* CH$_3$NH$_2$ on Al-terminated Ni$_2$Al$_3$(10$\bar{1}$1): optB88-vdW//rev-vdW-DF2 (remark: the same calculation in rev-vdW-DF2 missed its lab check on binding energies) harmonic free energy of adsorption at 10 Pa (200 °C) -0.08 eV, harmonic free energy of adsorption at 10 Pa (300 °C) 0.17 eV, harmonic free energy of adsorption at 10 Pa (400 °C) 0.41 eV